Computed values

[DFT-PBEsol] w-ZnO with 12.5% Y and 6.25% compensating vacancies on the cation sublattice, single-domain, fully relaxed Zn39Y6O48 supercell, one special quasi-random structure (remark: not checked against measurements): second-order elastic constant C11 = 153 GPa, second-order elastic constant C12 = 92 GPa, second-order elastic constant C13 = 81 GPa, second-order elastic constant C33 = 175 GPa, second-order elastic constant C44 = 30 GPa